DFT results

LiP(010) in P2$_1$/c, no. 14, 12.3 Å film | DFT-PBEsol | γ$_{surf}$: 0.82 J m-2
WRh(100) in Pmma, no. 51, 6.6 Å film | DFT-PBEsol | γ$_{surf}$: 2.93 J m-2
NbCoNiAl in F-43m, (110) surface, 6.3 Å film | DFT (r2SCAN) | γ$_{surf}$: 2.22 J m-2
CaO$_2$(010) in C2/c, no. 15, 3.5 Å film | DFT-PBEsol | γ$_{surf}$: 0.97 J m-2
HfNiGe(10-10) in P6$_3$mc, no. 186, 7.0 Å film | SevenNet-0 (machine-learned potential) | γ$_{surf}$: 1.84 J m-2
KZnP(11-20) in P6$_3$/mmc, no. 194, 6.1 Å film | GAM (remark: doubtful: it includes the strain energy of another functional's geometry) | γ$_{surf}$: 0.46 J m-2
NiAu4Cu5 in P4/mmm, (110) surface, 6.2 Å film | DFT (r2SCAN) | γ$_{surf}$: 1.44 J m-2
Sb$_2$Se$_3$(010) in P2$_1$/m, no. 11, 4.0 Å film | DFT (r2SCAN) | γ$_{surf}$: 0.10 J m-2